{"compound": "Ca2BeSi2O7", "space_group": "P-421m", "system": "(102) surface", "method": "r2SCAN", "E_surf [J/m²]": 1.23}
{"compound": "BaPd2S4(201)", "space_group": "#11", "method": "r2SCAN", "E_surf [J/m²]": 0.56}
{"compound": "Sc2ZrN3", "space_group": "P-3m1", "system": "spin-orbit: if heavy", "method": "r2SCAN with the coupling to phonons", "r2SCAN electronic specific heat coefficient γ, including any spin-orbit correction [mJ/(mol K²)]": 3.17}
{"compound": "Bi2WO6", "space_group": "Aea2", "system": "gap: HSE06, wavelength: 589, thickness: 500", "method": "r2SCAN with spin-orbit coupling, by independent particles and with the shift to HSE06's gap, at 589 nm", "index of refraction at λ = 589 nm with spin–orbit interaction (if hν is below the direct bandgap)": 2.47, "birefringence at 589 nm (if below the direct band gap, with SOC)": 0.048}
{"compound": "Fe3Si2O8", "space_group": "#14", "method": "r2SCAN+U", "theoretical density [g cm⁻³]": 4.08, "energy relative to the most stable decomposition products [meV per atom]": 44, "experimental value": "density 3.967 g/cm³ (laihunite, directly measured, natural mineral)"}
{"compound": "NbI3Cl", "space_group": "C2/m", "method": "r2SCAN+rVV10", "lattice contribution to the thermal conductivity along a at 300 K (Boltzmann transport, r2SCAN functional) [W/m·K]": 0.50, "lattice thermal conductivity along the b axis at 300 K (BTE, r2SCAN) [W/m·K]": 3.25, "κL along c at 300 K (r2SCAN-BTE) [W/m·K]": 0.63, "phonon mean free path at 50% cumulative lattice thermal conductivity at 300 K (BTE, r2SCAN) [nm]": 13.0, "lattice contribution to the thermal conductivity at 300 K (directional average, single isotope per element, r2SCAN + BTE) [W/m·K]": 1.44, "4ph scattering rate Γ_4ph normalised by the total rate for heat-carrying modes at 300 K (BTE with r2SCAN force constants) [%]": 13.3}
{"compound": "Cd(H2PO2)2(100)", "space_group": "#15", "method": "r2SCAN+rVV10", "IP [eV]": 6.34}
{"compound": "Zr3Al2O", "space_group": "P4132", "method": "r2SCAN", "phonon mean free path at 50% cumulative lattice thermal conductivity at 300 K (BTE, r2SCAN) [nm]": 68.2, "4ph scattering rate Γ_4ph normalised by the total rate for heat-carrying modes at 300 K (BTE with r2SCAN force constants) [%]": 1.9}
{"compound": "Zr2Co2In", "space_group": "P4/mbm", "method": "r2SCAN", "theoretical density [g cm⁻³]": 7.91, "energy relative to the most stable decomposition products [meV per atom]": 1, "cohesive energy (E_coh) [eV/atom]": 4.99, "total DOS at the Fermi energy [per eV per atom]": 0.74}
{"compound": "ScInO3", "space_group": "P63cm", "method": "r2SCAN", "lattice contribution to the thermal conductivity along a at 300 K (Boltzmann transport, r2SCAN functional) [W/m·K]": 2.30, "lattice thermal conductivity along the b axis at 300 K (BTE, r2SCAN) [W/m·K]": 2.30, "κL along c at 300 K (r2SCAN-BTE) [W/m·K]": 3.61, "phonon mean free path at 50% cumulative lattice thermal conductivity at 300 K (BTE, r2SCAN) [nm]": 21.2, "lattice contribution to the thermal conductivity at 300 K (directional average, single isotope per element, r2SCAN + BTE) [W/m·K]": 2.73, "4ph scattering rate Γ_4ph normalised by the total rate for heat-carrying modes at 300 K (BTE with r2SCAN force constants) [%]": 9.7}
{"compound": "Bi3MoO7", "space_group": "C2", "method": "HSE06", "computed Eg^dir [eV]": 2.09, "theoretical density [g cm⁻³]": 8.48, "energy relative to the most stable decomposition products [meV per atom]": 71}
{"compound": "Be2PbGeSb4", "space_group": "I-4", "system": "temperature: 300, mass of: Pb, mass: 118.7", "method": "Boltzmann equation in r2SCAN, with Pb's mass set to 118.7", "average frequency-normalised phonon broadening at 300 K from Boltzmann transport in r2SCAN with a modified mass for one element [%]": 0.59, "wave-like tunneling fraction of the lattice thermal conductivity at 300 K from the Boltzmann transport equation in r2SCAN with the mass of one element altered [%]": 0.23, "four-phonon scattering fraction for heat-carrying modes at 300 K from the Boltzmann transport equation with r2SCAN and an altered atomic mass for one element [%]": 8.1, "phonon mean free path at 50% cumulative lattice thermal conductivity at 300 K (BTE, r2SCAN, one element's mass changed) [nm]": 396.2}
{"compound": "LaMgSnH", "space_group": "P4/nmm", "method": "r2SCAN", "magnetic moment per atom [μB/atom]": 0.00}
{"compound": "open-framework Si (Si24)", "space_group": "#63", "method": "r2SCAN", "E_f [eV/atom]": 0.11}
{"compound": "Ga2AlAsTe3", "space_group": "#8", "method": "r2SCAN", "theoretical density [g cm⁻³]": 5.11, "energy relative to the most stable decomposition products [meV per atom]": 30, "cohesive energy (E_coh) [eV/atom]": 3.15}
{"compound": "NaAg2AsSe4", "space_group": "#121", "method": "HSE06", "computed Eg^dir [eV]": 1.41}
{"compound": "zircon ScVO4", "method": "r2SCAN", "electronic contribution to the dielectric constant from r2SCAN": 4.66}
{"compound": "MnCoAl2(112)", "space_group": "#139", "method": "r2SCAN", "work function [eV]": 4.62}
{"compound": "Sn4SbTe3", "space_group": "#139", "method": "r2SCAN+rVV10", "computed VBM–CBM gap [eV]": 0.00}
{"compound": "Mg30FeSnO32", "space_group": "#123", "method": "r2SCAN+U", "shear modulus [GPa]": 119, "Young's modulus (Y) [GPa]": 287}
{"compound": "ordered AlSb0.5P0.5(110)", "space_group": "#122", "method": "r2SCAN+rVV10", "E_surf [J/m²]": 0.91}
{"compound": "Al2MoO6", "space_group": "P42/mnm", "method": "r2SCAN+U", "average volume per atom [Å^3/atom]": 9.6}
{"compound": "ScHf3Zr2", "space_group": "P-62m", "method": "Eliashberg theory (on r2SCAN's linear response, with PBEsol's spin-orbit correction)", "r2SCAN electronic specific heat coefficient γ, including any spin-orbit correction [mJ/(mol K²)]": 9.98, "anisotropic Migdal–Eliashberg critical temperature Tc (r²SCAN, SOC-corrected where applicable) [K]": 0.0, "electron-phonon coupling strength": 0.28, "r2SCAN-based isotropic Migdal–Eliashberg critical temperature corrected for spin-orbit interaction where applicable [K]": 0.0, "λ⟨ω²⟩ (r2SCAN, with any SOC correction) [meV²]": 70, "ω_log [meV]": 13.9}
{"compound": "Ti3W13", "space_group": "#38", "method": "r2SCAN", "average volume per atom [Å^3/atom]": 15.8}